With DFT-PBEsol, we obtain for hexagonal CaAu5 [P6/mmm, No. 191] a magnetization M of 0.0 μB/atom. Calculations on Rb2BaS2 [P-3m1] with DFT-r2SCAN yield a magnetization M of 0.0 μB/atom. With DFT-r2SCAN, we obtain for tetragonal Sr2ScO3F [I4mm, No. 107] a magnetization M of 0.0 μB/atom. With DFT-r2SCAN, we obtain for orthorhombic YMoB2 [Pnma, No. 62] a magnetization M of 0.0 μB/atom. With DFT-r2SCAN, we obtain for AgF [I-4m2] a magnetization M of 0.0 μB/atom. With DFT-r2SCAN, we obtain for cubic Ti3Ni3Sb4 [I-43d, No. 220] a magnetization M of 0.0 μB/atom. Calculations on rhombohedral MoTcCH [R3m, No. 160] with DFT-r2SCAN yield a magnetization M of 0.0 μB/atom. Calculations on Li3CuS2 [P-4m2] with DFT-HSE06 yield a magnetization M of 0.0 μB/atom. With DFT-PBEsol, we obtain for monoclinic KVWO6 [Cc, No. 9] a magnetization M of 0.0 μB/atom. With DFT-r2SCAN, we obtain for cubic BaBi2 [Fd-3m, No. 227] a magnetization M of 0.0 μB/atom. With optB88-vdW, we obtain for Nb2BTe2 [P-3m1] a magnetization M of 0.0 μB/atom. With DFT-PBEsol, we obtain for Zr4RhCu [I422] a magnetization M of 0.0 μB/atom. Calculations on tetragonal Ca2YbTl2H2 [I4/mmm, No. 139] with DFT-r2SCAN yield a magnetization M of 0.0 μB/atom. With r2SCAN+rVV10, we obtain for Rb2TlF3 [I4/mmm] a magnetization M of 0.0 μB/atom. Calculations on cubic MnRu2P [Fm-3m, No. 225] with DFT-r2SCAN yield a magnetization M of 1.0 μB/atom. With r2SCAN+U, we obtain for rhombohedral NiSiF6 [R-3, No. 148] (remark: the magnetic order is undecided) a magnetization M of 0.2 μB/atom. Calculations on tetragonal BaCuTe2 [P4/nmm, No. 129] with DFT (LDA) yield a magnetization M of 0.0 μB/atom. Calculations on cubic NaAgPo6 [Pm-3m, No. 221] with r2SCAN+rVV10 yield a magnetization M of 0.0 μB/atom. With DFT-r2SCAN, we obtain for tetragonal Li2PbSiO4 [I-42m, No. 121] a magnetization M of 0.0 μB/atom. With DFT-r2SCAN, we obtain for cubic NbCu4Cd [F-43m, No. 216] a magnetization M of 0.1 μB/atom. Calculations on GaGeTe3 [R-3] with r2SCAN+rVV10 yield a magnetization M of 0.0 μB/atom. With DFT-r2SCAN, we obtain for Na2Ti3O7 [P21/m] a magnetization M of 0.0 μB/atom. Calculations on hexagonal TiSe [P6_3/mmc, No. 194] with DFT-PBEsol yield a magnetization M of 0.0 μB/atom. With DFT-HSE06, we obtain for hexagonal BN [P6_3/mmc, No. 194] a magnetization M of 0.0 μB/atom.